Calculated properties

## cyclo[C(C(C)(CH3))CHCHC(CH2)CHCH]_ad → cyclo[C(C(C)(CH2))CHCHC(CH2)CHCH]_ad + H_ad on the (0001) surface of Ru
harmonic transition-state theory on r2SCAN+rVV10//rev-vdW-DF2 results
remark: the same calculation in rev-vdW-DF2 missed its lab check on barriers
log10 of the forward rate constant in s⁻¹ (200 °C): 5.6
log10 of the forward rate constant in s⁻¹ (300 °C): 6.9
log10 of the forward rate constant in s⁻¹ (400 °C): 7.7
log10 of the backward rate constant in s⁻¹ (300 °C, per site at unit coverages): 6.5

## CN(ads) → C(ads) + N(ads) on Mo(110)
harmonic transition-state theory on r2SCAN+rVV10//rev-vdW-DF2 results
remark: the same calculation in rev-vdW-DF2 missed its lab check on barriers
log10 of the forward rate constant in s⁻¹ (200 °C): -2.5
log10 of the forward rate constant in s⁻¹ (300 °C): 0.3
log10 of the forward rate constant in s⁻¹ (400 °C): 2.2
log10 of the backward rate constant in s⁻¹ (300 °C, per site at unit coverages): -5.2

## reaction Rh(MeCp)* → Rh(cyclo[C(CH2)CHCHCHCH])* + H* on Rh(111)
harmonic transition-state theory on rev-vdW-DF2 results
remark: this method missed its lab check on barriers
log10 of the forward rate constant in s⁻¹ (200 °C): 4.9
log10 of the forward rate constant in s⁻¹ (300 °C): 6.2
log10 of the forward rate constant in s⁻¹ (400 °C): 7.1
log10 of the backward rate constant in s⁻¹ (300 °C, per site at unit coverages): 4.2